formula, symmetry, system, theory, remark, result
Zn₃MoN₄, "P6₃mc, no. 186", (101̄0) surface plane, the study of adsorption in HSE06+D4 (starting from r2SCAN's structures), -, energy of adsorption of hydrogen from D4-corrected HSE06 0.04 eV
W2ReRh3, P2/m, -, DFT-r2SCAN, -, bulk modulus 327 GPa
CoAl₃O₆, "Pc, no. 7", -, DFT-r2SCAN, -, bulk modulus 260 GPa
Na₂B₅C₂N₃, "C222₁, no. 20", -, DFT-r2SCAN, -, bulk modulus 111 GPa
Ti₉W₂O₂₄, "C2/m, no. 12", -, r2SCAN+U, -, E_form -3.0 eV per atom
SmPt₄In, "F4̄3m, no. 216", -, DFT-r2SCAN, -, G-modulus 57 GPa; modulus of elasticity 154 GPa
Nd8BiO4(AsO4)7, P1, window: 550 720, DFT-r2SCAN, -, position of the strongest infrared absorption line in the range 550 to 720 cm⁻¹ 660 1/cm; integrated intensity of the strongest infrared band in the 550–720 cm⁻¹ region 697 km/mol per formula unit; ΣI_IR/V (550–720 cm⁻¹) 2.58 km/mol per Å³; intensity of the strongest IR band in the 550–720 cm⁻¹ region relative to the total IR intensity at all frequencies 2 %; frequency of the highest optical mode at q = 0 neglecting LO–TO splitting 905 1/cm
AlTaN2, P63/mmc, -, DD-RSH-CAM with spin-orbit coupling, -, "calculated smallest vertical gap relative to the band gap E_g, both from DD-RSH-CAM 0.42 eV"
MgTi₆Ru₆Al₂Bi₂, "I4̄m2, no. 119", -, DFT-PBEsol, -, atomic volume 18 Å³ per atom
KAgY₂F₈, "P2₁/m, no. 11", -, DFT-r2SCAN, -, density 4.92 g/cm3; energy above the convex hull of competing phases 14 meV/atom; cohesive energy per atom 5.26 eV per atom
K₄CdAs₂, "R3̄m, no. 166", -, DD-RSH-CAM with spin-orbit coupling, -, calculated energy gap 1.9 eV
Pd₇PtIn₂Al₂, "Pmm2, no. 25", -, r2SCAN+rVV10, -, magnetization M 0.0 μB per atom
NiCd, "Cmcm, no. 63", (010) surface plane, RPBE, relaxed again to a volume 8% larger than its try's, RPBE ΔE_ads(*H) -0.16 eV
Li₂PtAl₂, "P3̄m1, no. 164", (0001) surface plane, DFT-r2SCAN, -, work function φ 2.6 eV
CaGeAs, "P4/nmm, no. 129", -, r2SCAN+rVV10, -, E_form -0.8 eV per atom
DyZnAsO, "R3̄m, no. 166", -, DD-r2SCANH, 4f levels left out, calculated energy gap 1.5 eV
MgGa₂GeN₄, "I4̄2m, no. 121", -, DFT-r2SCAN, -, E_form -0.7 eV per atom
MgNiIr₅CdB₂, "Cmmm, no. 65", (010) surface plane, DFT-r2SCAN, -, adsorption energy of H₂O calculated with the r²SCAN functional -0.84 eV; adsorption energy of NH₃ calculated with the r²SCAN functional -1.22 eV; adsorption energy of H₂O relative to that of NH₃ at the r²SCAN level 0.38 eV
vulcanite (copper monotelluride), -, -, vdW-DF-cx, -, magnetization M 0.0 μB per atom
Fe₂ReIn, "Cmcm, no. 63", -, DFT-r2SCAN, -, density 10.77 g/cm3; energy above the convex hull of competing phases 57 meV/atom; cohesive energy per atom 4.76 eV per atom; D(E_F) 0.57 per eV per atom
Ti₂AlGeSi₂, "Amm2, no. 38", -, DFT-r2SCAN, -, atomic volume 15 Å³ per atom
ordered GeTe₀.₅S₁.₅, "Cmm2, no. 35", -, DFT-HSE06, -, calculated direct gap E_g^dir 0.65 eV; calculated energy gap including spin-orbit interaction 0.69 eV
Ba4Ti8As8O3, P4/mmm, -, DFT-r2SCAN, -, largest atom-resolved magnetic moment 0.39 μB; net magnetization 0.00 T; absolute value of the spin polarization at E_F 0.00 %; energetic preference for ferromagnetism over the lowest-lying alternative ordering -4 meV per magnetic atom
SnTa4O11, P2/c, (100) surface, DFT-r2SCAN, -, specific surface energy 0.5 J/m^2